Computed values

Li2TaAl5 (P4/mmm) was studied in r²SCAN, where its magnetization M equals 0.00 μB/atom.

AlV4S8 (R3m) was studied in r²SCAN (remark: the magnetic order is undecided), where its magnetization M equals 0.08 μB/atom.

K2CuHgInS4 (C2/c) was studied in r²SCAN, where its magnetization M equals 0.00 μB/atom.

Ba7Zr8O24 (Pm-3m) was studied in r²SCAN (remark: the magnetic order is undecided), where its magnetization M equals 0.05 μB/atom.

Within GGA-PBEsol, K2MnPt9Si5 (C2) is found to have a magnetization M of 0.00 μB/atom.

CdAlAsTe (Pmn2_1) was studied in r²SCAN, where its magnetization M equals 0.00 μB/atom.

PdPt3Sn4S4 (P1) was studied in r²SCAN+rVV10, where its magnetization M equals 0.00 μB/atom.

Within r²SCAN+rVV10, PbSnP4N8 (Cm) is found to have a magnetization M of 0.00 μB/atom.

Li2SrBiI (R-3m) was studied in HSE06+D3, where its magnetization M equals 0.00 μB/atom.

NiCr3Ru4(BO3)8 (R-3) was studied in r²SCAN (remark: the magnetic order is undecided), where its magnetization M equals 0.15 μB/atom.

Within r²SCAN+rVV10, Cs3Na2CuAs2 (P6_3/mmc) is found to have a magnetization M of 0.00 μB/atom.

V14Si5O24 (P-3m1) was studied in r²SCAN (remark: the magnetic order is undecided), where its magnetization M equals 0.00 μB/atom.

Rh2Ir2Cu (R-3m) was studied in r²SCAN, where its magnetization M equals 0.00 μB/atom.

Cu4Ti3O8 (R-3m) was studied in HSE, where its magnetization M equals 0.00 μB/atom.

Within r²SCAN+rVV10, Ga2ThI6 (P2_1/c) is found to have a magnetization M of 0.00 μB/atom.

Be3SeS2 (Pmn2_1) was studied in HSE, where its magnetization M equals 0.00 μB/atom.

Within r²SCAN, Li3Mg13Al13As4Se8S20 (P-42m) is found to have a magnetization M of 0.00 μB/atom.

Hf2N2Te (P4_2/mmc) was studied in HSEsol, where its magnetization M equals 0.00 μB/atom.

Within r²SCAN+rVV10, gallium sesquisulfide (P2_1) is found to have a magnetization M of 0.00 μB/atom.

Within r²SCAN, BEL (C2/c) is found to have a magnetization M of 0.00 μB/atom.

Sr4CaSi2Sb (I4/mcm) was studied in r²SCAN (remark: the magnetic order is undecided), where its magnetization M equals 0.12 μB/atom.

Within r²SCAN, PdGa2S4 (P2/c) is found to have a magnetization M of 0.00 μB/atom.

SrY2Sc2Si2S (P4/nmm) was studied in r²SCAN (remark: the magnetic order is undecided), where its magnetization M equals 0.18 μB/atom.

Within r²SCAN, Ir2TiAl (I4/mmm) (remark: the magnetic order is undecided) is found to have a magnetization M of 0.20 μB/atom.

TlFe(CO3)(SeO3) (R3) was studied in r²SCAN+U+rVV10, where its magnetization M equals 0.00 μB/atom.

LaBiOS2 (Pmn2_1) was studied in r²SCAN+D4, where its magnetization M equals 0.00 μB/atom.

Within r²SCAN, ScSn (Cmcm) is found to have a magnetization M of 0.00 μB/atom.

Chevrel-phase SnMo6Se8 was studied in r²SCAN, where its magnetization M equals 0.00 μB/atom.

Within r²SCAN, Ba2NiPtO6 (P2_1/m) is found to have a magnetization M of 0.00 μB/atom.

Ti4RuO2 (I4/mmm) was studied in r²SCAN, where its magnetization M equals 0.00 μB/atom.

RbInTe2 (I4/mcm) was studied in r²SCAN+rVV10, where its magnetization M equals 0.00 μB/atom.

Within r²SCAN, Nb4MoTe4 (I4/m) is found to have a magnetization M of 0.00 μB/atom.